Computed values

crystal & system & method & remark & result \\
\hline
[Cr(H2O)6]³⁺ + C2H7NO ⇌ [Cr(C2H8NO)(OH)(H2O)4]³⁺ + H2O in water & ligand, in any protonation state: ethanolamine & r2SCAN-D4/SMD//B3LYP-D4 with no outer waters & the same calculation in ωB97M-V/SMD missed its lab check; the method's mean absolute error on like measurements is 10.1 log units & log10 of the stability constant at 25 °C 11.7 \\
the aqueous equilibrium [Co(CH2N5)(H2O)5]²⁺ + CH2N5⁻ ⇌ [Co(CH2N5)(CH3N5)(OH)(H2O)3]⁺ + H2O & ligand, in any protonation state: 5-aminotetrazolate & ωB97M-V/SMD//B3LYP-D4 with 12 explicit outer waters & this method missed its lab check; the method's mean absolute error on like measurements is 2.5 log units; a ligand is largely a radical, so the oxidation state is only formal & log10 of the stability constant at 25 °C 4.7; ΔrG° at 25 °C -26.7 kJ mol⁻¹ \\
solution equilibrium [Mn(H2O)6]^3+ + C6H5O7^3- <=> [Mn(C6H5O7)(H2O)3] + 3 H2O (water as solvent) & ligand, in any protonation state: citrate & PBE0-D3(BJ)/SMD//B3LYP-D4 with no outer waters & the same calculation in ωB97M-V/SMD missed its lab check; the method's mean absolute error on like measurements is 10.0 log units & log10 of the stability constant at 25 °C 46.2 \\
aqueous complexation reaction [Pt(C2H3N3)(H2O)3]2+ + C2H3N3 = [Pt(C2H3N3)2(H2O)2]2+ + H2O & ligand, in any protonation state: 1,2,4-triazole & PBE0-D3(BJ)/SMD//B3LYP-D4 with 12 explicit outer waters & the same calculation in ωB97M-V/SMD missed its lab check; the method's mean absolute error on like measurements is 3.3 log units; a structure keeps a stray imaginary mode & log10 of the stability constant at 25 °C 10.2 \\
solution equilibrium [Co(H2O)6]^3+ + C10H12N2O8^4- <=> [Co(C10H12N2O8)]^- + 6 H2O (water as solvent) & ligand, in any protonation state: ethylenediaminetetraacetate & LC-ωPBE-D3(BJ)/SMD//B3LYP-D4 with no outer waters & the same calculation in ωB97M-V/SMD missed its lab check; the method's mean absolute error on like measurements is 10.4 log units & log10 of the stability constant at 25 °C 93.2 \\
the aqueous equilibrium [Sc(H2PO4)(H2O)5]²⁺ + H2PO4⁻ ⇌ [Sc(H2PO4)2(H2O)4]⁺ + H2O & ligand, in any protonation state: phosphate & ωB97M-V/SMD//B3LYP-D4 with 12 explicit outer waters & this method missed its lab check; the method's mean absolute error on like measurements is 2.5 log units & log10 of the stability constant at 25 °C 3.6; ΔrG° at 25 °C -20.7 kJ mol⁻¹ \\
the aqueous equilibrium [Bi(NH3)3(H2O)5]³⁺ + NH3 ⇌ [Bi(NH3)4(H2O)4]³⁺ + H2O & - & r2SCAN-D4/SMD//B3LYP-D4 with no outer waters & the same calculation in ωB97M-V/SMD missed its lab check; the method's mean absolute error on like measurements is 10.1 log units & log10 of the stability constant at 25 °C 4.0 \\
binding of C2H8N2 to [Co(C2H8N2)(H2O)4]³⁺ in water to give [Co(C2H8N2)2(H2O)2]³⁺ and 2 H2O & ligand, in any protonation state: ethylenediamine & LC-ωPBE-D3(BJ)/SMD//B3LYP-D4 with no outer waters & the same calculation in ωB97M-V/SMD missed its lab check; the method's mean absolute error on like measurements is 10.4 log units & log10 of the stability constant at 25 °C 28.0 \\
binding of C2H8N2 to [Rh(H2O)6]³⁺ in water to give [Rh(C2H8N2)(H2O)4]³⁺ and 2 H2O & ligand, in any protonation state: ethylenediamine & ωB97M-V/SMD//B3LYP-D4 with no outer waters & this method missed its lab check; the method's mean absolute error on like measurements is 9.3 log units & log10 of the stability constant at 25 °C 32.8; ΔrG° at 25 °C -187.3 kJ mol⁻¹ \\
solution-phase equilibrium C7H4O3²⁻ + [Zn(H2O)6]²⁺ ⇌ [Zn(C7H4O3)(H2O)4]⁰ + 2 H2O (solvent: water) & ligand, in any protonation state: salicylate & PBE0-D3(BJ)/SMD//B3LYP-D4 with no outer waters & the same calculation in ωB97M-V/SMD missed its lab check; the method's mean absolute error on like measurements is 10.0 log units & log10 of the stability constant at 25 °C 18.4 \\
[Ca(H2O)8]²⁺(aq) + C2H4O7P2⁴⁻(aq) ⇌ [Ca(C2H4O7P2)(H2O)5]²⁻(aq) + 3 H2O & ligand, in any protonation state: 1-hydroxyethane-1,1-diphosphonate & PBE0-D3(BJ)/SMD//B3LYP-D4 with 12 explicit outer waters & the same calculation in ωB97M-V/SMD missed its lab check; the method's mean absolute error on like measurements is 3.3 log units & log10 of the stability constant at 25 °C 13.5 \\
solution equilibrium [Fe(H2O)6]^3+ + C6H6NO6^3- <=> [Fe(C6H6NO6)(H2O)2] + 4 H2O (water as solvent) & ligand, in any protonation state: nitrilotriacetate & ωB97M-V/C-PCM//B3LYP-D4 with no outer waters & the same calculation in ωB97M-V/SMD missed its lab check & log10 of the stability constant at 25 °C 69.8 \\
the aqueous equilibrium [Sn(H2O)5]²⁺ + NH2OH ⇌ [Sn(NH2OH)(H2O)4]²⁺ + H2O & ligand, in any protonation state: hydroxylamine & LC-ωPBE-D3(BJ)/SMD//B3LYP-D4 with no outer waters & the same calculation in ωB97M-V/SMD missed its lab check; the method's mean absolute error on like measurements is 10.4 log units & log10 of the stability constant at 25 °C 5.4 \\
formation of [Sn(C2O4)2]²⁻ from [Sn(C2O4)(H2O)2] and C2O4²⁻ with release of 2 H2O in aqueous solution & ligand, in any protonation state: oxalate & ωB97M-V/SMD//B3LYP-D4 with 12 explicit outer waters plus a DLPNO-CCSD(T) correction found without them & the same calculation in ωB97M-V/SMD missed its lab check; the method's mean absolute error on like measurements is 2.3 log units & log10 of the stability constant at 25 °C 9.3 \\
the aqueous equilibrium [Al(H2O)6]³⁺ + C6H15NO3 ⇌ [Al(C6H15NO3)(H2O)5]³⁺ + H2O & ligand, in any protonation state: triethanolamine & ωB97M-V/SMD//B3LYP-D4 with 12 explicit outer waters & this method missed its lab check; the method's mean absolute error on like measurements is 2.5 log units & log10 of the stability constant at 25 °C 7.4; ΔrG° at 25 °C -42.4 kJ mol⁻¹ \\
aqueous ligand exchange [Al(H2O)6]³⁺ + C8H4O4²⁻ → [Al(C8H4O4)(H2O)4]⁺ + 2 H2O & ligand, in any protonation state: phthalate & ωB97M-V/SMD//B3LYP-D4 with 12 explicit outer waters plus a DLPNO-CCSD(T) correction found without them & the same calculation in ωB97M-V/SMD missed its lab check; the method's mean absolute error on like measurements is 2.3 log units & log10 of the stability constant at 25 °C 6.9 \\
solution equilibrium [Mn(H2O)6]^3+ + C2H4O7P2^4- <=> [Mn(C2H5O7P2)(OH)(H2O)3]^- + 2 H2O (water as solvent) & ligand, in any protonation state: 1-hydroxyethane-1,1-diphosphonate & ωB97M-V/C-PCM//B3LYP-D4 with no outer waters & the same calculation in ωB97M-V/SMD missed its lab check & log10 of the stability constant at 25 °C 90.8 \\
the aqueous equilibrium [Ir(H2O)6]³⁺ + C3H4N2 ⇌ [Ir(C3H4N2)(H2O)5]³⁺ + H2O & ligand, in any protonation state: imidazole & ωB97M-V/SMD//B3LYP-D4 with 12 explicit outer waters plus a DLPNO-CCSD(T) correction found without them & the same calculation in ωB97M-V/SMD missed its lab check; the method's mean absolute error on like measurements is 2.3 log units; a structure keeps a stray imaginary mode & log10 of the stability constant at 25 °C 13.4 \\
solution equilibrium [Sc(H2O)7]^3+ + C6H5O7^3- <=> [Sc(C6H5O7)(H2O)4] + 3 H2O (water as solvent) & ligand, in any protonation state: citrate & PBE0-D3(BJ)/SMD//B3LYP-D4 with 12 explicit outer waters & the same calculation in ωB97M-V/SMD missed its lab check; the method's mean absolute error on like measurements is 3.3 log units & log10 of the stability constant at 25 °C 20.7 \\
ligand substitution in water ([Au(C3H4N2)(H2O)]⁺ + C3H4N2 ⇄ [Au(C3H4N2)2]⁺ + H2O) & ligand, in any protonation state: imidazole & ωB97M-V/SMD//B3LYP-D4 with 12 explicit outer waters plus a DLPNO-CCSD(T) correction found without them & the same calculation in ωB97M-V/SMD missed its lab check; the method's mean absolute error on like measurements is 2.3 log units & log10 of the stability constant at 25 °C 11.4 \\
[Rh(H2O)6]³⁺ + C3H4N2 ⇌ [Rh(C3H4N2)(H2O)5]³⁺ + H2O in water & ligand, in any protonation state: pyrazole & DLPNO-CCSD(T)/CBS//B3LYP-D4 plus ωB97M-V/SMD solvation with no outer waters & the same calculation in ωB97M-V/SMD missed its lab check; the method's mean absolute error on like measurements is 9.5 log units & log10 of the stability constant at 25 °C 10.4 \\
aqueous equilibrium [Cu(C2H3O2)2]⁻ + C2H3O2⁻ ⇌ [Cu(C2H3O2)3]²⁻ & ligand, in any protonation state: acetate & r2SCAN-D4/SMD//B3LYP-D4 with 12 explicit outer waters & the same calculation in ωB97M-V/SMD missed its lab check; the method's mean absolute error on like measurements is 2.9 log units & log10 of the stability constant at 25 °C 0.8 \\
aqueous ligand exchange [Ce(H2O)8]³⁺ + C2H6O7P2²⁻ → [Ce(C2H6O7P2)(H2O)6]⁺ + 2 H2O & ligand, in any protonation state: 1-hydroxyethane-1,1-diphosphonate & r2SCAN-D4/SMD//B3LYP-D4 with no outer waters & the same calculation in ωB97M-V/SMD missed its lab check; the method's mean absolute error on like measurements is 10.1 log units; Ce's f orbital was held fixed, which can move it by several kJ/mol & log10 of the stability constant at 25 °C 15.3 \\
ligand-exchange equilibrium [Co(H2O)6]²⁺ + C6H18N4 ⇌ [Co(C6H18N4)(H2O)2]²⁺ + 4 H2O in water & ligand, in any protonation state: triethylenetetramine & ωB97M-V/C-PCM//B3LYP-D4 with no outer waters & the same calculation in ωB97M-V/SMD missed its lab check & log10 of the stability constant at 25 °C 29.4 \\